Calculated properties

MS2 gives a freestanding sheet of ordered MoSe1.75S0.25 (ε_biax = +2% in plane) (remark: doubtful) an electron affinity (EA) of 4.2 eV.
DFT-LDA gives a sheet of MoSSe (-0.8% uniaxial strain in its plane, at right angles to a shortest lattice vector) (remark: doubtful) an electron affinity (EA) of 4.5 eV.
GGA-PBEsol gives a sheet of GeSe an electron affinity (EA) of 3.4 eV.
HSE predicts that a freestanding sheet of SnCdBr6 (in the unit cell of ZnSnBr6) has an electron affinity (EA) of 4.9 eV.